{"formula": "CaZnIn2N2", "sg": "Imma", "xc": "GAM", "volume [Å³/atom]": 18}
{"formula": "SrCu7O12", "sg": "Im-3", "xc": "HSE06 hybrid DFT", "density of states within about 0.4 eV of the Fermi level [states/eV per atom]": 0.210}